Crystal & Symmetry & Theory & C$_{44}$ [GPa] & Voigt-Reuss-Hill Poisson ratio ν$_{VRH}$ & Isotropic aggregate V$_{P}$ [km s⁻¹] & Aggregate shear-wave velocity V$_{S}$ [km s⁻¹] & Debye temperature from elastic constants [K] \\
\hline
UGeS & #129 & MACE-MPA-0 (machine-learned potential) & 66.14 & 0.190 & 4.263 & 2.638 & 321.2 \\